We ran DFT (r2SCAN) on VPtGe (P21/m) (+4.5% biaxial strain in the (100) plane) and found that its volume is 15.0 Å³ per atom.

We ran mBEEF on RuRh2Pd (P4/mmm) and found that its volume is 13.7 Å³ per atom.